Simulation summary

* a-In2O3, reaction In-O + NH3 → In-NH2 + H-O of one molecule with one In-O bond, at one 2.15 Å bond picked for a low product, with the attacked In bonded to 6 O, and the leaving O to 4 In at angles of 95°, 103° and 124° to the bond: transition-state theory on r2SCAN+rVV10 (remark: not checked against measurements; a learned potential made the glass; other bonds change too; leaves out any barrier to the bond's final parting; no tunnelling or back reaction) lg A at 25 °C (prefactor A in s⁻¹, incl. ZPVE contribution) 14.7, lg A at 400 °C (prefactor A in s⁻¹, incl. ZPVE contribution) 13.8, lg A at 900 °C (prefactor A in s⁻¹, incl. ZPVE contribution) 13.6
* wurtzite AlN with Mg on 25% of the cation sites and V on 12.5% of the cation sites, stress-free, one quasi-random Al30Mg12V6N48 cell, lowest unconstrained path found for polarization reversal in 48 formula units: r2SCAN+rVV10 (remark: not checked against measurements) energy barrier to polarisation reversal, ΔEb 67.6 meV per formula unit
* β-gallium oxide (C2/m, no. 12), S_O-Li_Ga complex, charge +1, spin 1/2, on the Ga site with 4 O at a mean 1.84 Å and the O site with 3 Ga at a mean 1.91 Å, about C1 symmetry, nucleus: Ga with 4 O at 1.81 to 1.94 Å, 2.94 Å from the atom with the most spin: r2SCAN on HSE06 geometries (remark: this charge is never the stable one) ⁶⁹Ga quadrupolar coupling constant CQ 45.4 MHz, N↑ − N↓ in the atom's Voronoi cell 0.003 electrons
* HfZrO4 (Pc), La on Zr's site next to N on O's site, polar orthorhombic phase, Hf and Zr in alternate (001) planes, charge 0, on the O site with 2 Zr at 2.04 to 2.16 Å and 1 Hf at 2.13 Å, atom: O with 2 Hf at 2.10 to 2.20 Å, 1 Zr at 2.18 Å and 1 La at 2.49 Å, 2.5 Å from the defect: HSE06 ΔSCF on r2SCAN geometries (remark: such values missed their lab check) oxygen 1s core-electron binding energy minus its value at the same site in the defect-free lattice -0.41 eV, O 1s XPS chemical shift vs. the mean of all oxygen sites in the defect-free crystal -0.18 eV
* amorphous In-Ga-Zn oxide (In:Ga:Zn = 1:1:2), Zn atom (bonded to 3 O; to 4 O without the defect; 3.37 Å from the defect) at an O vacancy holding one H (charge -1; as H on metal; the missing O was bonded to 1 In, 1 Ga and 1 Zn; nearest metals Ga at 1.7 Å, In at 2.2 Å, Zn at 2.4 Å, Zn at 3.1 Å and Zn at 3.2 Å): HSE06 on r2SCAN geometries (remark: such values missed their lab check; a learned potential made the glass; it may ionize in a larger cell; metals trap two of the electrons, and in HSE06 such forms are almost never as stable as charge +1) ⁶⁷Zn quadrupole coupling constant (C_Q) -11.7 MHz
* Si substituting for Cu at the Σ5 (210)[001] symmetric tilt grain boundary in fcc Cu, one Si atom per 0.14 nm² of boundary, pulled along its normal at 0 K with the lateral lattice held, 30-site bicrystal 3.6 Å across at its narrowest with boundaries 12 Å apart: RPBE (remark: not checked against measurements) last normal stress before it first gives way 9.3 GPa
* HfO2 (amorphous, bare surface), surface Hf atom (bonded to 5 O, and to O of the adsorbate; 2.0 Å below the adsorbate-free surface's top heavy atom) beside intact adsorbed EtOH, coverage 0.84 per nm²: HSE06 ΔSCF on r2SCAN+rVV10 geometries (remark: its lab check passed, but had no case like this; one small patch, and a learned potential made the glass; its calibration, in a metal, may not carry over; at best metastable, as a reacted form is lower; less sure for a transition metal in a compound) EB(Hf 4f7/2) (adsorbate-free surface E_vac = 0, calibrated to one experimental line) 21.89 eV
* an α-In2Se3-type monolayer of AlGaTe3 (Te-Al-Te-Ga-Te from the bottom), relaxed from a polar start, fourfold metal below and sixfold above: HSE06 on r2SCAN+rVV10 geometries (remark: not checked against measurements; the polar form is unstable; another form is lower than the polar one) top of the valence band at 0.30 of the distance from Γ to M referred to the vacuum level above -5.576 eV, conduction band edge at M with respect to the vacuum level above the slab -4.864 eV
* bond scission step AlCl3* → AlCl2* + Cl* on the Al/Sc-terminated (111) facet of Al3Sc at an initial coverage of 5.2 I* per nm², 1.16 nm² cell: RPBE//rev-vdW-DF2 (remark: the saddle has no imaginary mode on a rigid slab; the layer rearranges into a higher form than its reference, and a lower one may exist; any barrier to entering the layer is left out) apparent activation energy relative to the gas-phase reactant 0.82 eV
* an O vacancy with added Cl near the interface of HfSiO4 on Si(001), 0.4 Å into the amorphous HfSiO4 from interface 1, the upper (001) face of Si against HfSiO4: r2SCAN (remark: one site in one model; not checked against measurements) energy change on passivation, with atoms exchanged with Cl2 molecules and the Fermi level at the centre of the silicon band gap (negative if energy is released) -1.35 eV, reaction energy ΔE of defect + HCl → passivated defect + 1/2 H2 (Fermi level at Si midgap, negative when exothermic) -0.38 eV
* amorphous In-Ga mixed oxide with a molar In-to-Ga ratio of 1:2, O atom (neighbours Ga at 1.90 Å (which has 4 O), Ga at 2.02 Å (6 O), In at 2.08 Å (5 O), In at 2.49 Å (6 O)), defect-free, quenched sample 6, 1 eV broadening, energy scale calibrated to ZnO's measured peak: r2SCAN with a full core hole (remark: such values missed their lab check; a learned potential made the glass) O K-edge onset energy (σ = 0.25 Mb) 532.38 eV, centroid energy of the O K-edge absorption spectrum between 528 and 548 eV 538.66 eV, O K-edge XAS peak position (1st of 3 peaks) 534.5 eV, photon energy of O K-edge absorption peak 2 of 3 536.6 eV, O K-edge absorption peak energy (3rd of 3 peaks) 538.8 eV
* reaction CoH(PF3)4(g) + 2 SiH2Cl2(g) → CoSi2(s) + 4 PF3(g) + 1/2 H2(g) + 4 HCl(g): r2SCAN+rVV10//rev-vdW-DF2 (remark: this method missed its lab check, putting depositions too far uphill) reaction energy without zero-point or thermal corrections 4.55 eV, Gibbs reaction energy at 200 °C, all gases at 1 bar each 0.49 eV, Gibbs reaction energy at 300 °C, all gases at 1 bar each -0.29 eV, Gibbs reaction energy at 400 °C, all gases at 1 bar each -1.05 eV